First-principles data

Task: estimate the HSE06 result for CdSiAs2 in Amm2.
Answer: theoretical bandgap 0.0 eV
When CdSiAs2 (chalcopyrite, I-42d) is measured, the band gap is 1.55 eV.

Q: What does LDA (VWN) give for Pd7In in I4/mmm (at 2.5 GPa)?
A: The theoretical bandgap is 0.0 eV.

Q: What does HSE06 give for Cu2CoAlO4 in P-3m1?
A: The theoretical bandgap is 2.7 eV.

Q: What does HSE06+D3(BJ) give for ordered Mo0.25W0.75Te2 in Cm?
A: The theoretical bandgap is 0.0 eV.

Q: What does HSE06 give for SrIn2SnO6 in R-3 (-0.5% biaxial strain in the (0001) plane)?
A: The theoretical bandgap is 4.0 eV.

Q: What does BEEF-vdW give for kotulskite (PdTe) in P63/mmc?
A: The theoretical bandgap is 0.0 eV.
Measurements on it find a band gap of 0 eV (NiAs type, a metal, no gap).

Task: estimate the r²SCAN+rVV10 result for tetragonal YSi2 (+0.5% biaxial strain in the (110) plane).
Answer: theoretical bandgap 0.0 eV
Experimentally, unstrained YSi2 (phase not stated) has a band gap of 0 eV (metallic, no gap).

Q: What does HSE06+D3(BJ) give for VNi2Te6 in C2/m?
A: The theoretical bandgap is 0.0 eV.